Calculated properties

Crystal	Space group	System	Method	Surface energy γ̄ (mean of top and bottom surfaces) [J/m²]	Mean surface stress (fxx + fyy)/2 (tension positive) [N/m]
MgZrZnGa	Pmmm, orthorhombic	(001)-oriented surface, MgZn-terminated, with ZrGa beneath and, on the other side, ZrGa-terminated, with MgZn beneath	r2SCAN	1.34	1.8
Tb2RuB6	Pbam, orthorhombic	(100)-oriented surface, terminated by Tb (out of TbB), with B and TbB beneath and, on the other side, B-terminated, with B (out of TbB) and B beneath	r2SCAN	2.78	1.8